Simulation summary

Q: What does r2SCAN with semicore states give for the 96 O atoms in a-InGaZnO4 obtained at a quenching rate of 270 K ps⁻¹ (pristine structure from quench run 4) (remark: such values missed their lab check; a learned potential made the glass)?
A: The overall mean magnitude of the ¹⁷O NMR quadrupolar coupling C_Q is 3.50 MHz, the average absolute ¹⁷O NQCC (C_Q) across the 40 sites bonded to 3 metal cations is 4.83 MHz and the average absolute ¹⁷O NQCC (C_Q) across the 55 sites bonded to 4 metal cations is 2.56 MHz.

Task: estimate the r2SCAN with semicore states result for the 84 O atoms in Ga-Zn-O in the amorphous phase (Ga:Zn at. ratio 1:2) (pristine structure from quench run 1) (remark: such values missed their lab check; a learned potential made the glass).
Answer: overall mean magnitude of the ¹⁷O NMR quadrupolar coupling C_Q 3.60 MHz, average absolute ¹⁷O NQCC (C_Q) across the 40 sites bonded to 3 metal cations 4.60 MHz and average absolute ¹⁷O NQCC (C_Q) across the 44 sites bonded to 4 metal cations 2.69 MHz

Task: estimate the HSE06 on r2SCAN geometries result for the 90 O atoms in Ga-Zn-O in the amorphous phase (Ga:Zn at. ratio 1:1) (pristine structure from quench run 1) (remark: such values missed their lab check; a learned potential made the glass).
Answer: overall mean magnitude of the ¹⁷O NMR quadrupolar coupling C_Q 4.37 MHz, average absolute ¹⁷O NQCC (C_Q) across the 55 sites bonded to 3 metal cations 5.26 MHz and average absolute ¹⁷O NQCC (C_Q) across the 33 sites bonded to 4 metal cations 2.86 MHz

Task: estimate the DFT-r2SCAN result for the 96 O atoms in amorphous In-Ga-Zn oxide (In:Ga:Zn = 3:1:2) (defect-free, quenched sample 1) (remark: such values missed their lab check; a learned potential made the glass).
Answer: overall mean magnitude of the ¹⁷O NMR quadrupolar coupling C_Q 3.37 MHz, average absolute ¹⁷O NQCC (C_Q) across the 38 sites bonded to 3 metal cations 4.78 MHz and average absolute ¹⁷O NQCC (C_Q) across the 58 sites bonded to 4 metal cations 2.44 MHz

Q: What does DFT-r2SCAN give for amorphous In-Ga-Zn oxide (In:Ga:Zn = 1:1:2) (defect-free) (remark: such values missed their lab check; a learned potential made the glass)?
A: The ¹⁷O NMR quadrupolar coupling C_Q (mean absolute value, averaged over 6 melt-quench models) is 3.50 MHz, the average magnitude of the ¹⁷O quadrupole coupling constant C_Q, lowest of 6 melt-quenched structures is 3.29 MHz, the mean absolute ¹⁷O quadrupolar coupling constant C_Q (maximum of 6 quenched samples) is 3.67 MHz, the scatter (1σ) of the mean size of the quadrupole coupling C_Q of ¹⁷O (over 6 quenched samples) is 0.12 MHz, the mean size of the quadrupole coupling C_Q of ⁶⁷Zn (mean over 6 quenched samples) is 22.1 MHz and the mean size of the quadrupole coupling C_Q of ⁶⁷Zn (lowest of 6 quenched samples) is 20.1 MHz.

Q: What does HSE06 on r2SCAN geometries give for the 90 O atoms in In-Zn-O in the amorphous phase (In:Zn at. ratio 1:1) (pristine structure from quench run 4) (remark: such values missed their lab check; a learned potential made the glass)?
A: The overall mean magnitude of the ¹⁷O NMR quadrupolar coupling C_Q is 2.70 MHz, the average absolute ¹⁷O NQCC (C_Q) across the 13 sites bonded to 3 metal cations is 4.37 MHz, the average absolute ¹⁷O NQCC (C_Q) across the 73 sites bonded to 4 metal cations is 2.42 MHz and the average absolute ¹⁷O NQCC (C_Q) across the 4 sites bonded to 5 metal cations is 2.37 MHz.

Q: What does r2SCAN with semicore states give for the 98 O atoms in amorphous In-Ga-Zn oxide (In:Ga:Zn = 3:1:1) (defect-free, quenched sample 4) (remark: such values missed their lab check; a learned potential made the glass)?
A: The overall mean magnitude of the ¹⁷O NMR quadrupolar coupling C_Q is 3.33 MHz, the average absolute ¹⁷O NQCC (C_Q) across the 42 sites bonded to 3 metal cations is 4.41 MHz and the average absolute ¹⁷O NQCC (C_Q) across the 56 sites bonded to 4 metal cations is 2.53 MHz.